{"compound": "Pt(111)-(2×2) with 0.25 ML of O in fcc sites", "system": "C atom (in CO; bonded to O, and to Pt of the surface) of the adsorbed product of the step Ru(dmbd)(CO)3 → Ru(dmbd)(CO)2* + CO* (dmbd = 2,3-dimethylbutadiene), surface coverage 0.94 nm⁻²", "method": "r2SCAN+rVV10", "remark": "the program warned about the relaxation's electronic state; the product may have lower forms", "d(C–O) [angstrom]": 1.14, "C–Pt bond length to the surface [angstrom]": 1.84, "vertical distance above the highest heavy atom of the adsorbate-free surface [angstrom]": 0.8}
{"compound": "ferroelectric orthorhombic HfO2", "system": "C–F complex (C(O)–F(O)), C1-symmetric defect at the 3-fold O site, q = +1", "method": "PBEsol at r2SCAN's lattice", "remark": "the structure may be metastable in r2SCAN", "defect bond length d_C-O from a single-k-point calculation in the 96-site supercell [angstrom]": 1.579, "average F–Hf bond length (2 bonds of the defect F, 96-site supercell, single k-point) [angstrom]": 2.177}